## Ag3NbSe2S2 (space group Cmm2), N on Se's site, in the growth that favours it most
r2SCAN+rVV10 with HSE06 band edges results
remark: further charges may be stable
formation energy with the Fermi level at midgap: 3.09 eV